Calculated properties

AlZn2AgSO3 (Cm) was studied in r2SCAN+D4, where its mean electron mass equals 0.24 electron masses.

Within r2SCAN+D4, Na2TeSOF4 (Cm) is found to have a mean electron mass of 0.92 electron masses.

Within DFT (r2SCAN), Al4CdSb4S (R3m) is found to have a mean electron mass of 0.17 electron masses.

Within DFT-PBEsol, CaLi2Br4 (C2/m) is found to have a mean electron mass of 0.36 electron masses.

BaNb2O6 (C2/m) was studied in SOGGA, where its mean electron mass equals 1.01 electron masses.

Sc3HF2Br3I3 (Cm) was studied in vdW-DF2 (remark: doubtful), where its mean electron mass equals 1.38 electron masses.

Within DFT (LDA), SnCaBa2Te4 (P2/m) (remark: doubtful) is found to have a mean electron mass of 0.37 electron masses.

Within MS0, SrHfF6 (R-3m) is found to have a mean electron mass of 0.92 electron masses.

Within MVS, Na2AsInTe4 (P2/m) is found to have a mean electron mass of 0.30 electron masses.

Ga2AlP2As (P3m1) was studied in PBEsol+D3(BJ), where its mean electron mass equals 0.35 electron masses.

Within mTASK, SnAlSrH (P3m1) is found to have a mean electron mass of 0.26 electron masses.

Within rVV10, CuNCO (Cmcm) is found to have a mean electron mass of 0.59 electron masses.

Within rVV10, magnesium boron nitride (Mg3BN3) (P4/mmm) (remark: doubtful: the gap is so narrow that the bands may be inverted) is found to have a mean electron mass of 0.25 electron masses.

ZnCd3STe3 (R3m) was studied in DFT (r2SCAN), where its mean electron mass equals 0.11 electron masses.

Within DFT (r2SCAN), ordered GaP0.8Sb0.2 (I-4m2) is found to have a mean electron mass of 0.20 electron masses.

Within hybrid DFT (HSE06), Mg2AgAlSe4 (I-42m) is found to have a mean electron mass of 0.19 electron masses.